First-principles data

DFT-PBEsol predicts that the cesium manganese oxide Cs2Mn5O9 (P-3m1) has a maximum atomic magnetic moment μ_max of 3.21 Bohr magnetons, a magnetization of 0.00 T and an E(lowest non-FM order) − E(FM) of -158 meV per magnetic atom.